Calculated properties

rev-vdW-DF2 predicts that a single In-for-Mo substitution 0.1 Å deep in the Mo/Si-terminated (110) slab of tetragonal MoSi2 (In shifts off the site during geometry optimization) has a vertical position of In above the clean surface's outermost atoms of 1.12 Å, an In off-centering distance of 1.22 Å, a distance between In and the closest Si atom of 2.93 Å, a Bader charge of the indium atom of 0.35 e and a maximal displacement magnitude among host atoms of 0.10 Å.
rev-vdW-DF2 predicts that a substitutional In impurity at a lattice site 2.5 Å beneath the (111) surface of Mo has a vertical position of In above the clean surface's outermost atoms of -2.46 Å, an In off-centering distance of 0.01 Å, a distance between In and the closest Mo atom of 2.71 Å, a Bader charge of the indium atom of 0.00 e and a maximal displacement magnitude among host atoms of 0.25 Å.